First-principles data

Q: What does r2SCAN give for a carbon–boron defect pair (C(N)–B(N)) in hexagonal BN (at the measured lattice, charge +1) (remark: such values missed their lab check)?
A: The initial-state N 1s core-level binding energy shift relative to the pristine crystal for an atom 3.6 Å from the defect center is 1.29 eV and the initial-state N 1s core-level binding energy shift relative to the pristine crystal for an atom 3.7 Å from the defect center is 1.50 eV.

Q: What does r2SCAN give for interstitial rhodium (Rh(i)) in hexagonal GaN (charge -1) (remark: such values missed their lab check)?
A: The nitrogen 1s initial-state core-level shift (CLS) in binding energy with respect to the pristine crystal, for the one atom with the lower value among 2 inequivalent types 2.1 Å from the center of the defect is -1.20 eV, the initial-state N 1s core-level binding energy shift relative to the pristine crystal for an atom 2.1 Å from the defect center (higher value of 2 inequivalent site types at that distance) is -1.14 eV, the initial-state N 1s core-level binding energy shift relative to the pristine crystal for an atom 2.4 Å from the defect center is -0.54 eV, the initial-state N 1s core-level binding energy shift relative to the pristine crystal for an atom 2.9 Å from the defect center is -0.53 eV, the initial-state N 1s core-level binding energy shift relative to the pristine crystal, averaged over 2 atoms at 3.3 Å from the defect center (lower value of 2 inequivalent site types at that distance) is -0.55 eV and the initial-state N 1s core-level binding energy shift relative to the pristine crystal for an atom 3.3 Å from the defect center (higher value of 2 inequivalent site types at that distance) is -0.20 eV.